Simulation summary

r2SCAN+rVV10 predicts that OsOF4 [P21/c, #14] has a ⟨V_Bader⟩(Os) of 10.3 Å³, a ⟨V_Bader⟩(O) of 14.1 Å³ and a ⟨V_Bader⟩(F) of 13.7 Å³.
r2SCAN+rVV10 gives CsHoMgCl6 [P312, #149] a ⟨V_Bader⟩(Cs) of 39.0 Å³, a ⟨V_Bader⟩(Ho) of 14.6 Å³, a ⟨V_Bader⟩(Mg) of 5.5 Å³ and a ⟨V_Bader⟩(Cl) of 34.0 Å³.
DFT-r2SCAN gives FeRhPt2 [P4/mmm, #123] a ⟨V_Bader⟩(Fe) of 9.6 Å³, a ⟨V_Bader⟩(Rh) of 14.3 Å³ and a ⟨V_Bader⟩(Pt) of 16.6 Å³.
r2SCAN+rVV10 predicts that C15H14BrNO [P-1, #2] has a ⟨V_Bader⟩(C) of 10.2 Å³, a ⟨V_Bader⟩(H) of 6.3 Å³, a ⟨V_Bader⟩(O) of 14.8 Å³, a ⟨V_Bader⟩(N) of 11.1 Å³ and a ⟨V_Bader⟩(Br) of 37.3 Å³.
DFT-r2SCAN predicts that Ag2AuF6 [P21/c, #14] has a ⟨V_Bader⟩(Ag) of 17.6 Å³, a ⟨V_Bader⟩(Au) of 18.9 Å³ and a ⟨V_Bader⟩(F) of 13.5 Å³.
r2SCAN+U gives Sr3Mn2O5Cl2 [I4/mmm, #139] a ⟨V_Bader⟩(Sr) of 16.4 Å³, a ⟨V_Bader⟩(Mn) of 8.2 Å³, a ⟨V_Bader⟩(O) of 13.0 Å³ and a ⟨V_Bader⟩(Cl) of 27.7 Å³.
DFT-r2SCAN predicts that Y2Zn3In3 [Pmmm, #47] has a ⟨V_Bader⟩(Y) of 16.4 Å³, a ⟨V_Bader⟩(Zn) of 20.6 Å³ and a ⟨V_Bader⟩(In) of 25.8 Å³.
r2SCAN+rVV10 predicts that NbTe3 [Cmcm, #63] has a ⟨V_Bader⟩(Nb) of 15.4 Å³ and a ⟨V_Bader⟩(Te) of 31.7 Å³.
DFT-r2SCAN gives irarsite (IrAsS) [P213, #198] a ⟨V_Bader⟩(Ir) of 17.1 Å³, a ⟨V_Bader⟩(As) of 15.5 Å³ and a ⟨V_Bader⟩(S) of 16.5 Å³.
r2SCAN+rVV10 predicts that InGa2Sb3 [Cc] has a ⟨V_Bader⟩(In) of 26.9 Å³, a ⟨V_Bader⟩(Ga) of 20.8 Å³ and a ⟨V_Bader⟩(Sb) of 37.9 Å³.
r2SCAN+rVV10 gives K2SrGaBr5 [Cmc21, #36] a ⟨V_Bader⟩(K) of 22.8 Å³, a ⟨V_Bader⟩(Sr) of 19.4 Å³, a ⟨V_Bader⟩(Ga) of 26.6 Å³ and a ⟨V_Bader⟩(Br) of 43.5 Å³.
DFT-r2SCAN gives AuZn13 [C2/m, #12] a ⟨V_Bader⟩(Au) of 20.4 Å³ and a ⟨V_Bader⟩(Zn) of 14.3 Å³.
DFT-r2SCAN gives Sr2ScRhO6 [Fm-3m] a ⟨V_Bader⟩(Sr) of 16.3 Å³, a ⟨V_Bader⟩(Sc) of 7.8 Å³, a ⟨V_Bader⟩(Rh) of 9.6 Å³ and a ⟨V_Bader⟩(O) of 12.7 Å³.
r2SCAN+rVV10 predicts that C6H10CdN4O8S2 [P21/c, #14] has a ⟨V_Bader⟩(Cd) of 14.8 Å³, a ⟨V_Bader⟩(C) of 10.6 Å³, a ⟨V_Bader⟩(O) of 17.4 Å³, a ⟨V_Bader⟩(N) of 12.8 Å³, a ⟨V_Bader⟩(H) of 3.4 Å³ and a ⟨V_Bader⟩(S) of 5.0 Å³.
DFT-r2SCAN predicts that Mg8RhIn5 [I-4] has a ⟨V_Bader⟩(Mg) of 8.3 Å³, a ⟨V_Bader⟩(Rh) of 50.3 Å³ and a ⟨V_Bader⟩(In) of 40.4 Å³.
DFT-r2SCAN predicts that SrCo2In5 [Immm] has a ⟨V_Bader⟩(Sr) of 21.2 Å³, a ⟨V_Bader⟩(Co) of 18.1 Å³ and a ⟨V_Bader⟩(In) of 24.9 Å³.
r2SCAN+U predicts that PbNi(SO4)2 [C2/m, #12] has a ⟨V_Bader⟩(Pb) of 21.7 Å³, a ⟨V_Bader⟩(Ni) of 8.7 Å³, a ⟨V_Bader⟩(S) of 3.5 Å³ and a ⟨V_Bader⟩(O) of 14.6 Å³.
DFT-r2SCAN predicts that Nb6CS2 [P21/c, #14] has a ⟨V_Bader⟩(Nb) of 15.6 Å³, a ⟨V_Bader⟩(C) of 11.2 Å³ and a ⟨V_Bader⟩(S) of 16.6 Å³.
DFT-r2SCAN gives NaNb2O4(PO4) [P212121, #19] a ⟨V_Bader⟩(Na) of 8.7 Å³, a ⟨V_Bader⟩(Nb) of 9.1 Å³, a ⟨V_Bader⟩(P) of 2.8 Å³ and a ⟨V_Bader⟩(O) of 15.9 Å³.
DFT-r2SCAN predicts that MgHfZn17 [R3m] has a ⟨V_Bader⟩(Mg) of 7.1 Å³, a ⟨V_Bader⟩(Hf) of 17.0 Å³ and a ⟨V_Bader⟩(Zn) of 15.2 Å³.
DFT-r2SCAN gives Zr3Fe7B2 [R-3m, #166] a ⟨V_Bader⟩(Zr) of 14.0 Å³, a ⟨V_Bader⟩(Fe) of 13.3 Å³ and a ⟨V_Bader⟩(B) of 9.9 Å³.
DFT-r2SCAN predicts that AgPbAsO4 [P-1, #2] has a ⟨V_Bader⟩(Ag) of 20.6 Å³, a ⟨V_Bader⟩(Pb) of 22.4 Å³, a ⟨V_Bader⟩(As) of 7.5 Å³ and a ⟨V_Bader⟩(O) of 14.3 Å³.
DFT-r2SCAN predicts that Sc3Ni2Au [P4/mmm, #123] has a ⟨V_Bader⟩(Sc) of 10.9 Å³, a ⟨V_Bader⟩(Ni) of 21.1 Å³ and a ⟨V_Bader⟩(Au) of 26.2 Å³.
DFT-r2SCAN gives Ca2MgIn3 [Fmmm, #69] a ⟨V_Bader⟩(Ca) of 15.8 Å³, a ⟨V_Bader⟩(Mg) of 11.0 Å³ and a ⟨V_Bader⟩(In) of 39.5 Å³.